First-principles data

PBEsol + dilute-defect thermodynamics run on Al3Li (Pm-3m), Al vacancy (remark: the same calculation in r2SCAN missed its lab check on diffusion in compounds) finished: apparent defect formation energy at 300 °C, stoichiometric composition = 0.97 eV, apparent defect formation energy at 300 °C, 0.2 at.% excess Al = 0.99 eV, apparent defect formation energy at 300 °C, 0.2 at.% excess Li = 0.96 eV
PBEsol + dilute-defect thermodynamics run on RuAl (Pm-3m), Al on Ru's site (remark: not checked against measurements; uses lower magnetic states in which it wasn't relaxed) finished: apparent defect formation energy at 300 °C, stoichiometric composition = 1.15 eV, apparent defect formation energy at 300 °C, 0.2 at.% excess Al = 0.00 eV, apparent defect formation energy at 300 °C, 0.2 at.% excess Ru = 2.29 eV
PBEsol + dilute-defect thermodynamics run on rhodium aluminide (Pm-3m, No. 221), missing Al atom (remark: the same calculation in r2SCAN missed its lab check on diffusion in compounds) finished: apparent defect formation energy at 300 °C, stoichiometric composition = 0.93 eV, apparent defect formation energy at 300 °C, 0.2 at.% excess Al = 1.87 eV, apparent defect formation energy at 300 °C, 0.2 at.% excess Rh = -0.03 eV
PBEsol + dilute-defect thermodynamics run on Os2Al3 (I4/mmm, No. 139), interstitial Os, in an open site, not as a dumbbell, lowest such form found (remark: not checked against measurements; uses lower magnetic states in which it wasn't relaxed) finished: apparent defect formation energy at 300 °C, stoichiometric composition = 6.88 eV, apparent defect formation energy at 300 °C, 0.2 at.% excess Al = 7.69 eV, apparent defect formation energy at 300 °C, 0.2 at.% excess Os = 6.06 eV
r2SCAN + dilute-defect thermodynamics run on pentatitanium trisilicide (P63/mcm, No. 193), interstitial Si, in an open site, not as a dumbbell, lowest such form found (remark: not checked against measurements; uses lower magnetic states in which it wasn't relaxed) finished: apparent defect formation energy at 300 °C, stoichiometric composition = 1.61 eV, apparent defect formation energy at 300 °C, 0.2 at.% excess Si = 0.00 eV, apparent defect formation energy at 300 °C, 0.2 at.% excess Ti = 2.61 eV
r2SCAN + dilute-defect thermodynamics run on scandium trialuminide (Pm-3m, No. 221), missing Sc atom (remark: this method missed its lab check on diffusion in compounds) finished: apparent defect formation energy at 300 °C, stoichiometric composition = 1.27 eV, apparent defect formation energy at 300 °C, 0.2 at.% excess Al = -0.01 eV, apparent defect formation energy at 300 °C, 0.2 at.% excess Sc = 2.59 eV
r2SCAN + dilute-defect thermodynamics run on palladium silicide (P-62m, No. 189), missing Si atom, site of multiplicity 1 and symmetry -62m (remark: this method missed its lab check on diffusion in compounds; the crystal distorts easily, so it may depend on the cell) finished: apparent defect formation energy at 300 °C, stoichiometric composition = 1.94 eV, apparent defect formation energy at 300 °C, 0.2 at.% excess Pd = 0.90 eV, apparent defect formation energy at 300 °C, 0.2 at.% excess Si = 2.56 eV
RPBE + dilute-defect thermodynamics run on zirconium trialuminide (I4/mmm, No. 139), antisite–interstitial pair (Zr_Al + Al_i), lowest such form found, D023 structure (remark: not checked against measurements) finished: apparent defect formation energy at 300 °C, stoichiometric composition = 3.45 eV, apparent defect formation energy at 300 °C, 0.2 at.% excess Al = 4.84 eV, apparent defect formation energy at 300 °C, 0.2 at.% excess Zr = 2.38 eV